{"compound": "MgZnCd4Te6", "space_group": "Cm, #8", "method": "PET-OMat-S (machine-learned potential)", "shear modulus (Hill average) [GPa]": 13.92, "Young's modulus (Hill average) [GPa]": 36.95, "highest zone-centre vibration of the computed cell [cm⁻¹]": 241.1, "energy of mixing from MgCd2Te3 and ZnCd2Te3 in the Imm2 structure [meV/atom]": 1.039, "Poisson's ratio (Hill average)": 0.328, "longitudinal speed of sound in a polycrystal [km/s]": 3.236}
{"compound": "SnPbGe2Se4", "space_group": "P4/mmm", "method": "DFT (LDA)", "shear modulus (Hill average) [GPa]": 39.59, "Young's modulus (Hill average) [GPa]": 98.11, "highest zone-centre vibration of the computed cell [cm⁻¹]": 149.8, "Poisson's ratio (Hill average)": 0.239, "longitudinal speed of sound in a polycrystal [km/s]": 4.127, "transverse speed of sound in a polycrystal [km/s]": 2.417}
{"compound": "ordered W0.5Mo0.5Se2", "space_group": "P-6m2, #187", "method": "GFN1-xTB (tight binding)", "shear modulus (Hill average) [GPa]": 29.63, "Young's modulus (Hill average) [GPa]": 74.05, "elastic constant C11 [GPa]": 152.6, "elastic constant C12 [GPa]": 25.36, "elastic constant C13 [GPa]": 9.85, "elastic constant C33 [GPa]": 76.54}
{"compound": "Al2WMo3", "space_group": "P2/m", "method": "SevenNet-0 (machine-learned potential)", "shear modulus (Hill average) [GPa]": 19.56, "Young's modulus (Hill average) [GPa]": 56.81, "highest zone-centre vibration of the computed cell [cm⁻¹]": 289.3, "Poisson's ratio (Hill average)": 0.452, "longitudinal speed of sound in a polycrystal [km/s]": 4.922, "transverse speed of sound in a polycrystal [km/s]": 1.456}
{"compound": "LaSH", "space_group": "P4/nmm, #129", "method": "PET-OMat-S (machine-learned potential)", "shear modulus (Hill average) [GPa]": 43.16, "Young's modulus (Hill average) [GPa]": 108.7, "elastic constant C11 [GPa]": 157.3, "elastic constant C12 [GPa]": 56.33, "elastic constant C13 [GPa]": 53.26, "elastic constant C33 [GPa]": 79.28}
{"compound": "Bi2Sb2Se3Te3", "space_group": "C2/m", "method": "MACE-MPA-0 (machine-learned potential)", "shear modulus (Hill average) [GPa]": 12.44, "Young's modulus (Hill average) [GPa]": 31.40, "Poisson's ratio (Hill average)": 0.262, "longitudinal speed of sound in a polycrystal [km/s]": 2.439, "transverse speed of sound in a polycrystal [km/s]": 1.385, "elastic Debye temperature [K]": 143.2}
{"compound": "ZrWSi", "space_group": "Ima2", "method": "MACE-MPA-0 (machine-learned potential)", "shear modulus (Hill average) [GPa]": 103.9, "Young's modulus (Hill average) [GPa]": 263.8}
{"compound": "PtNiGeSi", "space_group": "P4mm, #99", "method": "MACE-MPA-0 (machine-learned potential)", "shear modulus (Hill average) [GPa]": 50.85, "Young's modulus (Hill average) [GPa]": 137.4, "elastic constant C11 [GPa]": 190.4, "elastic constant C12 [GPa]": 128.5, "elastic constant C13 [GPa]": 111.0, "elastic constant C33 [GPa]": 329.2}
{"compound": "NiPdGeSi", "space_group": "Pm, #6", "method": "PET-OMat-S (machine-learned potential)", "shear modulus (Hill average) [GPa]": 48.18, "Young's modulus (Hill average) [GPa]": 129.3, "highest zone-centre vibration of the computed cell [cm⁻¹]": 371.0, "energy of mixing from Ni2GeSi and Pd2GeSi in the Pmc21 structure [meV/atom]": 44.06}
{"compound": "In3Ga3SbAs5", "space_group": "Cm", "method": "DFT-PBEsol", "shear modulus (Hill average) [GPa]": 30.38, "Young's modulus (Hill average) [GPa]": 77.58, "highest zone-centre vibration of the computed cell [cm⁻¹]": 242.6, "energy of mixing from InGaSb2 and InGaAs2 in the R3m structure [meV/atom]": -4.906, "Poisson's ratio (Hill average)": 0.277, "Vickers hardness (empirical estimate) [GPa]": 4.587}
{"compound": "ordered Si0.875Ge0.125", "space_group": "P-43m, #215", "method": "GFN1-xTB (tight binding)", "shear modulus (Hill average) [GPa]": 44.85, "Young's modulus (Hill average) [GPa]": 113.8, "energy of mixing from Si and Ge in the Fd-3m structure [meV/atom]": -53.79, "Poisson's ratio (Hill average)": 0.269, "Vickers hardness (empirical estimate) [GPa]": 6.772, "longitudinal speed of sound in a polycrystal [km/s]": 7.520}
{"compound": "CsKAs2F12", "space_group": "P-1, #2", "method": "SevenNet-l3i5 (machine-learned potential)", "shear modulus (Hill average) [GPa]": 5.10, "Young's modulus (Hill average) [GPa]": 13.64}
{"compound": "CsScBrCl2", "space_group": "P4/mmm, #123", "method": "PET-MAD-S 1.6 (machine-learned potential)", "shear modulus (Hill average) [GPa]": 19.52, "Young's modulus (Hill average) [GPa]": 49.28, "highest zone-centre vibration of the computed cell [cm⁻¹]": 286.1}
{"compound": "Li2TaNbO6", "space_group": "R-3", "method": "SevenNet-l3i5 (machine-learned potential)", "shear modulus (Hill average) [GPa]": 85.05, "Young's modulus (Hill average) [GPa]": 211.6, "elastic constant C11 [GPa]": 244.7, "elastic constant C12 [GPa]": 58.94, "elastic constant C13 [GPa]": 97.71, "elastic constant C33 [GPa]": 244.4}
{"compound": "Bi4Sb4S6Te5Se", "space_group": "Pm, #6", "method": "PET-OMat-S+D3(BJ) (machine-learned potential)", "shear modulus (Hill average) [GPa]": 13.54, "Young's modulus (Hill average) [GPa]": 35.42, "highest zone-centre vibration of the computed cell [cm⁻¹]": 227.0, "energy of mixing from Bi2Sb2S3Se3 and Bi2Sb2S3Te3 in the Cm structure [meV/atom]": 6.208, "Poisson's ratio (Hill average)": 0.308}
{"compound": "PbZnPF", "space_group": "P4/nmm, #129", "method": "SevenNet-l3i5 (machine-learned potential)", "shear modulus (Hill average) [GPa]": 13.10, "Young's modulus (Hill average) [GPa]": 36.92, "elastic constant C11 [GPa]": 112.9, "elastic constant C12 [GPa]": 44.54, "elastic constant C13 [GPa]": 50.32, "elastic constant C33 [GPa]": 93.14}